Calculated properties

HISS gives O vacancy with added S near the amorphous HfO2/amorphous In3GaZn2O8 interface (0.5 Å from interface 1 on the amorphous In3GaZn2O8 side) (remark: one site in one model; shallow levels aren't counted; includes a wider rearrangement of the stack) a stable charge state q at EF = EV (amorphous In3GaZn2O8) of 4 e and a stable charge state at the CBM of amorphous In3GaZn2O8 of 0.00 e.